Calculated properties

We ran r2SCAN+rVV10 on the reaction Si-O + H2 → Si-H + H-O of one molecule with one Si-O bond in Si₂N₂O in non-crystalline form (at one 1.64 Å bond picked for a low transition state, with the attacked Si bonded to 1 O and 3 N, and the leaving O to 2 Si at an angle of 115° to the bond, before the molecule comes) (remark: a learned potential made the glass) and found that its Bader charge of the attacked Si is 3.14 e and its Bader charge of the leaving O is -1.64 e. We ran r2SCAN+rVV10 on the reaction Si-CH3 + HF → Si-F + CH4 of one molecule with one Si-CH3 bond in methyl-terminated OSG (SiCOH) with Me/Si = 1.0 (Si₂₂C₂₂O₃₃H₆₆ cell) (at one 1.86 Å bond picked for a low transition state, with the attacked Si bonded to 2 O and 2 C, and the leaving C to 3 H and 1 Si at angles of 110°, 111° and 112° to the bond, before the molecule comes) (remark: the glass is a bond-switching model) and found that its Bader charge of the attacked Si is 3.04 e and its Bader charge of the leaving C is -0.75 e.